With r²SCAN+U, we obtain for UInLiBr6 (space group P-31c, No. 163) an average Bader charge of Li of 0.92 e, an average Bader charge of In of 0.80 e, an average Bader charge of U of 2.26 e and an average Bader charge of Br of -0.66 e.

Calculations on Y3CaAs4 (space group P2/c, No. 13) with r²SCAN+rVV10 yield a Ca 3d contribution to N(E_F) in states per eV per Ca atom of 0.19, an Y 4d contribution to N(E_F) in states per eV per Y atom of 0.15, an As 4s contribution to N(E_F) in states per eV per As atom of 0.003 and an As 4p contribution to N(E_F) in states per eV per As atom of 0.53.

Calculations on Fe6ZrGe6 (space group P6/mmm, No. 191) with r²SCAN yield a CIE L* of 77, a redness (a*) of 0.00, a b* of 4 and a CIELAB chroma C* of 4.

Calculations on BaCa2Au6 (space group Immm) with r²SCAN yield an interband contribution to ε_2 at 0.5 eV of 37, an interband contribution to ε_2 at 0.75 eV of 19, an interband contribution to ε_2 at 1 eV of 16, an interband contribution to ε_2 at 1.25 eV of 14, an interband contribution to ε_2 at 1.5 eV of 15 and an interband contribution to ε_2 at 2 eV of 16.